crystal	space group	method	energy above the convex hull [meV/atom]	crystal binding energy relative to isolated atoms [eV per atom]	density [g/cm^3]	spin-orbit-corrected formation energy per atom [eV per atom]
Ba2BiGaO6	R-3m	r²SCAN	43	4.75	7.34	-2.081